## (100) CoAu2Zn5 surface (space group #139), 5.9 Å film
PBEsol results
density of states within about 0.2 eV of the Fermi energy: 0.430 states/eV per atom

## (100) HfNiGe2 surface (space group #129), 3.8 Å film
PBEsol results
remark: doubtful
density of states within about 0.2 eV of the Fermi energy: 0.836 states/eV per atom

## Hf2N (space group P-3m1), (10-10) surface, 16.7 Å film
r²SCAN+SOC results
density of states within about 0.2 eV of the Fermi energy: 0.795 states/eV per atom

## (100) Pt3Pd7 surface (space group #12), 13.7 Å film
r2SCAN results
density of states within about 0.2 eV of the Fermi energy: 1.862 states/eV per atom